DFT results

crystal; system; functional; remark; result
a-As20Ge22Se29Te29; -; r²SCAN with HSE06's shift; a learned potential made the glass; refractive index (1550 nm) 3.341
a-As16Ge29S55; -; r²SCAN+rVV10; a learned potential made the glass; "mass density ρ_m 3.219 g cm⁻³; Young modulus 22.554 GPa; average coordination number Z 2.700; average nearest-neighbor bond length 2.291 Å; formation energy per atom (E_form) -0.188 eV per atom"
a-Zr0.1818Al0.1818O0.6364; interstitial Li atom; hybrid DFT (HSE06); "this method failed its lab check; a learned potential made the glass; the carrier often lies away from the defect"; CTL standard deviation across sites, (+1/0), relative to E_VBM 0.22 eV
a-C0.91H0.09 (density 2.276 g/cm³); -; r²SCAN+rVV10; a learned potential made the glass; "Cahill–Pohl κ_min at 300 K 1.8 W m⁻¹ K⁻¹; Cahill–Pohl κ_min(T → ∞) 3.6 W m⁻¹ K⁻¹; longitudinal wave velocity 12.0 km/s; shear-wave velocity V_S 6.96 km/s"